First-principles data

## TaMoC2 in P4/mmm, #123
DFT (PBE) results
Debye characteristic temperature from elastic data: 605.2 K

## In4AlSb5 in Imm2, #44
DFT (PBEsol) results
remark: doubtful
Debye characteristic temperature from elastic data: 200.5 K

## zinc tin trioxide in R32, #155
PBE+D3(BJ) results
Debye characteristic temperature from elastic data: 419.4 K

## NbRu2Co in P4/mmm
DFT (PBE) results
Debye characteristic temperature from elastic data: 466.9 K

## δ-WN in P-6m2, on the lattice of WC
DFT (PBEsol) results
Debye characteristic temperature from elastic data: 491.5 K

## Sc3AlN4 in P-6m2
DFT (PBE) results
Debye characteristic temperature from elastic data: 650.8 K

## HfTaC2 in P4/mmm, #123
DFT (PBEsol) results
Debye characteristic temperature from elastic data: 577.6 K

## Ge11Si3 in Cm
PET-OMAD-S (machine-learned potential) results
Debye characteristic temperature from elastic data: 351.1 K

## InGa2P3 in P63mc
DFT (PBEsol) results
Debye characteristic temperature from elastic data: 369.5 K

## CoMg3O4 in Pm, #6
rigid-ion Morse (force field) results
Debye characteristic temperature from elastic data: 436.6 K

## Ga2AlAs3 in I-4m2, #119
GFN1-xTB (tight binding) results
Debye characteristic temperature from elastic data: 288.9 K

## InGa3Sb4 in Pm, #6
PET-MAD-S 1.6 (machine-learned potential) results
Debye characteristic temperature from elastic data: 236.0 K

## half-Heusler NiMnSb
DFT (PBEsol) results
Debye characteristic temperature from elastic data: 346.8 K
lab value: Debye temperature 312 K (bulk value, inelastic neutron scattering)

## wurtzite indium monoantimonide, Cmc21 symmetry before relaxation
DFT (PBE) results
Debye characteristic temperature from elastic data: 186.4 K
lab value: InSb (zincblende, F-43m): Debye temperature 200 K (from elastic constants)

## AlBP2 in P-4m2
DFT (PBE) results
Debye characteristic temperature from elastic data: 707.2 K

## carborundum in I212121, #24
r2SCAN meta-GGA results
Debye characteristic temperature from elastic data: 1002 K
lab value: SiC (3C, F-43m): Debye temperature 1200 K

## Co2FeMg in Fm-3m, #225
DFT (PBE) results
Debye characteristic temperature from elastic data: 449.1 K

## Au2ZnO4 in I41/amd, #141
DFT (PBEsol) results
Debye characteristic temperature from elastic data: 239.7 K

## alpha-MnS in Fm-3m
DFT (PBE) results
remark: not the ground state
Debye characteristic temperature from elastic data: 389.2 K
lab value: Debye temperature 299 K (NaCl type, 298 K, diffraction, X-ray Debye-Waller factors)

## Cd2SeTe in P4/mmm, #123, under 1.5 GPa pressure
DFT-LDA results
Debye characteristic temperature from elastic data: 238.0 K

## lanthanum lutetium oxide in P-3m1, #164
DFT (PBEsol) results
Debye characteristic temperature from elastic data: 273.9 K

## In2GaSbAs2 in Cm, #8
PET-OMat-S (machine-learned potential) results
Debye characteristic temperature from elastic data: 233.9 K

## In2PAs in Cm, #8
GFN1-xTB (tight binding) results
Debye characteristic temperature from elastic data: 214.1 K

## PtMnSb in I-4m2
SevenNet-l3i5 (machine-learned potential) results
remark: not the ground state; doubtful
Debye characteristic temperature from elastic data: 178.6 K

## Nb2CrSi6 in C222
DFT (PBE) results
Debye characteristic temperature from elastic data: 691.5 K

## niobium monophosphide in P-6m2, #187, at the lattice parameters of MoP
DFT (PBEsol) results
Debye characteristic temperature from elastic data: 589.2 K

## MgY in P-6m2, #187
MEAM (force field) results
Debye characteristic temperature from elastic data: 272.8 K

## PbAl2HfO6 in P4/mmm, #123
r²SCAN+rVV10 results
Debye characteristic temperature from elastic data: 603.9 K

## HfNbO4 in P21/c, #14
SevenNet-0 (machine-learned potential) results
Debye characteristic temperature from elastic data: 416.1 K

## CdMg4S3Se2 in R3m, #160
DFT (PBEsol) results
Debye characteristic temperature from elastic data: 264.3 K

## HfCu in Pm-3m
PET-OMAD-S (machine-learned potential) results
Debye characteristic temperature from elastic data: 212.7 K

## InGaN2 in P3m1, #156
DFT (PBE) results
Debye characteristic temperature from elastic data: 456.2 K